formula & space group & system & method & remark & result \\
\hline
Al(C2H5) adsorbed on Al-terminated theta-CuAl2(001) & - & - & r2SCAN+rVV10//rev-vdW-DF2 & the same calculation in rev-vdW-DF2 missed its lab check & ΔEf (vs. Al(s), CH4(g), H2(g)) 1.25 eV \\
a-SiO2 with an OH site density of 4.1 sites/nm² & - & reaction O-H* + MoOCl4 → O-MoOCl3* + HCl at a full inhibitor layer of (dimethylamino)trimethylsilane (bound by SiMe3(NMe2) + H* → SiC3H9* + C2H7N; 2.8 per nm²), less one molecule per cell,, at a gas pressure of 10 Pa, in a 1.45 nm² simulation cell & transition-state theory on optB88-vdW//r2SCAN+rVV10 & not checked against measurements; one patch of a glass that a learned potential made; the slab has a lower form; with estimated vibrations & Ea(from adsorbed state, 400 °C) in the Arrhenius rate law 0.88 eV; log10 of the rate constant from the adsorbed state in s⁻¹ at 400 °C 5.8; log10(k_rev/s⁻¹) at 400 °C 9.3; decadic logarithm of the reaction probability per incident molecule at 400 °C -5.8 \\
F on O's site in amorphous In-Ga oxide (In:Ga = 3:1) & - & at an O site originally bonded to In at 2.13 Å, In at 2.21 Å, In at 2.31 Å, In at 2.64 Å & HSE06 & a learned potential made the glass; not checked against measurements; one site in one model & V_O filling energy per ½F2 (charge 0 vacant, +1 occupied, εF at the CBM, negative if energy is released) -5.34 eV; V_O filling energy per ½F2 (charge +2 vacant, +1 occupied, εF at the CBM, negative if energy is released) -4.13 eV \\
cubic Cu (copper) & Fm-3m & tensile axis [100], superimposed isotropic tension held at 2 GPa, remaining stresses relaxed, with the hydrostatically expanded crystal as the stress and strain reference & RPBE & past the first instability in r2SCAN & true stress at 12.5% elongation 10.1 GPa; true stress at 15% elongation 12.0 GPa; true stress at 17.5% elongation 13.8 GPa; true stress at 20% elongation 15.4 GPa; true stress at 22.5% elongation 16.7 GPa; true stress at 25% elongation 17.8 GPa \\
an adlayer of atomic Br on Al-terminated Al3Ta(110) & - & 1.4 nm² cell & rev-vdW-DF2 & lies above a mixture of thinner and denser layers in rev-vdW-DF2 & work function at an adsorbate density of 5.7 nm⁻² 5.44 eV; Δq_Bader per adsorbate (mean, negative for electron gain) at 5.7 nm⁻² -0.76 e \\
bare Ir(111) following bromine adsorption, 11.8 × 10¹⁴ cm⁻² Br added & - & reaction Br(g) → Br(surface), simulation cell with a 0.76 nm² cross-section parallel to the surface & RPBE//r2SCAN+rVV10 & r2SCAN+rVV10 missed its lab check; a rebuilt layer, which a real surface needn't reach & coverage-averaged reaction energy, 0 → this coverage -1.70 eV \\
polar orthorhombic (Pca21) HfO2 & - & clamped to the polar phase's (101) plane at +2% biaxial strain, in its own lowest orientation & PBEsol & not checked against measurements & ΔE relative to the polar Pca2_1 film 0.0 meV per formula unit \\
tetragonal TaTe4 (tantalum tetratelluride) & P4/mcc & r2SCAN-optimized geometry & HSE06 + Boltzmann transport with a constant mean free path & the same calculation in r2SCAN missed its lab check; without dispersion, so weakly bound layers or chains may lie too far apart; so anisotropic that a polycrystal's value can lie far from the mean & weak-field ordinary Hall coefficient at 295 K with the magnetic field along the a axis -7.45 ×10⁻¹⁰ m³/C; RH (ordinary, B → 0, B ∥ c, T = 295 K, negative if electron-like) -26.7 ×10⁻¹⁰ m³/C; ordinary ⟨RH⟩ (295 K, B → 0, orientation average) -13.9 ×10⁻¹⁰ m³/C \\